Calculated properties

LAK on r2SCAN geometries gives a Ga atom (bonded to 4 O; 3.06 Å from the defect) at interstitial H (charge -1; as H on metal; nearest metals Zn at 1.7 Å, Ga at 1.7 Å, Zn at 2.8 Å, Zn at 2.9 Å and Ga at 3.1 Å) in amorphous In-Ga-Zn oxide (In:Ga:Zn = 5:1:3) (remark: such values missed their lab check; a learned potential made the glass; usually not the lowest form at this charge; includes a lasting rearrangement of the glass) a C_Q (e²qQ/h) of ⁷¹Ga of -10.0 MHz. r2SCAN predicts that a Ga atom (bonded to 4 O; 3.35 Å from the defect) at an O vacancy (charge +2; the missing O was bonded to 1 Ga and 2 Zn; nearest metals Zn at 2.4 Å, Zn at 2.6 Å, Ga at 2.8 Å, Ga at 3.4 Å and Ga at 3.4 Å) in amorphous In-Ga-Zn oxide (In:Ga:Zn = 1:3:2) (remark: such values missed their lab check; a learned potential made the glass) has a C_Q (e²qQ/h) of ⁷¹Ga of 9.7 MHz and a quadrupole asymmetry parameter η of 0.82. LAK on r2SCAN geometries predicts that a Ga atom (bonded to 4 O; 2.60 Å from the defect) at an O vacancy (charge +2; the missing O was bonded to 2 Ga and 2 Zn; nearest metals Zn at 1.8 Å, Zn at 2.5 Å, Ga at 2.5 Å, Ga at 2.6 Å and Zn at 3.5 Å) in InGaZnO4 in a low-density amorphous state at 5.24 g/cm³ (remark: such values missed their lab check; a learned potential made the glass; includes a lasting rearrangement of the glass) has a C_Q (e²qQ/h) of ⁷¹Ga of -11.3 MHz. LAK on r2SCAN geometries gives a Ga atom (bonded to 5 O; 2.49 Å from the defect) at interstitial H (charge +1; as a hydroxyl; nearest metals Ga at 2.3 Å, Ga at 2.4 Å, Ga at 2.5 Å, Ga at 2.7 Å and Ga at 3.1 Å) in Ga2O3 in the amorphous phase (remark: such values missed their lab check; a learned potential made the glass) a C_Q (e²qQ/h) of ⁷¹Ga of 22.2 MHz. r2SCAN predicts that a Ga atom (bonded to 4 O; 2.57 Å from the defect) at an O vacancy holding two H (charge +2; as one H on metal and a hydroxyl; the missing O was bonded to 2 Ga and 1 Zn; nearest metals Ga at 1.7 Å, Ga at 2.1 Å, Zn at 2.2 Å, Zn at 3.3 Å and Zn at 3.5 Å) in a-Ga-Zn-O (cation ratio Ga:Zn = 1:1) (remark: such values missed their lab check; a learned potential made the glass) has a C_Q (e²qQ/h) of ⁷¹Ga of -16.3 MHz and a quadrupole asymmetry parameter η of 0.54. r2SCAN predicts that a Ga atom (bonded to 4 O at 1.81 to 1.90 Å) (the lower in coupling of 2 such) in amorphous indium gallium zinc oxide with an atomic ratio of In:Ga:Zn = 2:3:1 (defect-free, melt-quenched sample 2) (remark: such values missed their lab check; a learned potential made the glass) has a C_Q (e²qQ/h) of ⁷¹Ga of 15.7 MHz and a quadrupole asymmetry parameter η of 0.31. HSE06 on r2SCAN geometries gives a Ga atom (bonded to 4 O at 1.81 to 1.92 Å) (the 3rd highest in coupling of 3 such) in amorphous In-Ga-Zn oxide (In:Ga:Zn = 1:2:1) (defect-free, quenched sample 2) (remark: such values missed their lab check; a learned potential made the glass; the sign means little, as η is near 1) a C_Q (e²qQ/h) of ⁷¹Ga of -22.6 MHz. LAK on r2SCAN geometries gives a Ga atom (bonded to 4 O; to 5 O without the defect; 3.70 Å from the defect) at interstitial H (charge -1; as H on metal; nearest metals Ga at 1.8 Å, Zn at 1.9 Å, In at 2.0 Å, Ga at 3.3 Å and Zn at 3.7 Å) in amorphous indium gallium zinc oxide with an atomic ratio of In:Ga:Zn = 2:2:1 (remark: such values missed their lab check; a learned potential made the glass; usually not the lowest form at this charge) a C_Q (e²qQ/h) of ⁷¹Ga of -9.9 MHz. LAK on r2SCAN geometries predicts that a Ga atom (bonded to 4 O; 3.12 Å from the defect) at an O vacancy (charge +2; the missing O was bonded to 1 Ga and 2 Zn; nearest metals Zn at 2.5 Å, Zn at 2.5 Å, Ga at 2.9 Å, Ga at 3.1 Å and Ga at 3.4 Å) in a-Ga-Zn-O (cation ratio Ga:Zn = 1:2) (remark: such values missed their lab check; a learned potential made the glass; includes a lasting rearrangement of the glass) has a C_Q (e²qQ/h) of ⁷¹Ga of 24.5 MHz. r2SCAN predicts that a Ga atom (bonded to 5 O; 3.82 Å from the defect) at an O vacancy holding one H (charge +1; as H on metal; the missing O was bonded to 3 Ga; nearest metals Ga at 1.7 Å, Ga at 1.8 Å, Ga at 2.2 Å, Ga at 3.5 Å and Ga at 3.5 Å) in a-Ga-Zn-O (cation ratio Ga:Zn = 5:1) (remark: such values missed their lab check; a learned potential made the glass) has a C_Q (e²qQ/h) of ⁷¹Ga of 28.2 MHz and a quadrupole asymmetry parameter η of 0.26. r2SCAN gives a Ga atom (bonded to 4 O and 1 H; to 5 O without the defect; 1.87 Å from the defect) at an O vacancy holding one H (charge +1; as H on metal; the missing O was bonded to 3 Ga; nearest metals Ga at 1.9 Å, Ga at 2.1 Å, Ga at 2.3 Å, In at 3.0 Å and Ga at 3.4 Å) in amorphous In-Ga oxide (In:Ga = 1:5) (remark: such values missed their lab check; a learned potential made the glass) a C_Q (e²qQ/h) of ⁷¹Ga of -28.2 MHz and a quadrupole asymmetry parameter η of 0.33. LAK on r2SCAN geometries gives a Ga atom (neighbours O at 1.93, 1.97, 1.98, 2.02 and 2.34 Å; H at 1.62 Å; nearest metal Ga at 2.83 Å; 1.62 Å from the defect) at interstitial H (charge -1; as H on metal; nearest metals Ga at 1.6 Å, Ga at 2.2 Å, Ga at 3.2 Å, Ga at 3.3 Å and In at 3.4 Å) in amorphous indium gallium zinc oxide with an atomic ratio of In:Ga:Zn = 1:4:1 (remark: such values missed their lab check; a learned potential made the glass; usually not the lowest form at this charge; includes a lasting rearrangement of the glass; the sign means little, as η is near 1) a C_Q (e²qQ/h) of ⁷¹Ga of 23.8 MHz and a quadrupole asymmetry parameter η of 0.93. LAK on r2SCAN geometries gives a Ga atom (bonded to 4 O; to 5 O without the defect; 2.49 Å from the defect) at an O vacancy holding two H (charge +2; as one H on metal and a hydroxyl; the missing O was bonded to 1 In and 2 Ga; nearest metals Ga at 1.8 Å, In at 2.1 Å, Ga at 2.2 Å, In at 3.3 Å and Ga at 3.6 Å) in a-In-Ga-O (cation ratio In:Ga = 1:2) (remark: such values missed their lab check; a learned potential made the glass; the structure isn't a minimum in HSE06) a C_Q (e²qQ/h) of ⁷¹Ga of 29.1 MHz. LAK on r2SCAN geometries gives a Ga atom (neighbours O at 1.82, 1.84, 1.88 and 1.89 Å; nearest metal Zn at 3.05 Å; 2.28 Å from the defect) at interstitial H (charge +1; as a hydroxyl; nearest metals Ga at 2.3 Å, Zn at 2.6 Å, Ga at 2.7 Å, Zn at 2.9 Å and Zn at 3.1 Å) in a-Ga-Zn-O (cation ratio Ga:Zn = 1:5) (remark: such values missed their lab check; a learned potential made the glass) a C_Q (e²qQ/h) of ⁷¹Ga of 17.8 MHz and a quadrupole asymmetry parameter η of 0.43. r2SCAN predicts that a Ga atom (bonded to 5 O; 3.43 Å from the defect) at an O vacancy holding one H (charge +1; as H on metal; the missing O was bonded to 3 In and 1 Zn; nearest metals In at 2.1 Å, In at 2.3 Å, Zn at 2.3 Å, In at 2.4 Å and Zn at 3.2 Å) in amorphous In-Ga-Zn oxide (In:Ga:Zn = 4:2:3) (remark: such values missed their lab check; a learned potential made the glass) has a C_Q (e²qQ/h) of ⁷¹Ga of 12.3 MHz and a quadrupole asymmetry parameter η of 0.51. r2SCAN with semicore states gives a Ga atom (bonded to 4 O at 1.83 to 1.92 Å) (the lower in coupling of 2 such) in a-Ga-Zn-O (cation ratio Ga:Zn = 2:1) (defect-free, melt-quenched sample 1) (remark: such values missed their lab check; a learned potential made the glass) a C_Q (e²qQ/h) of ⁷¹Ga of 15.5 MHz.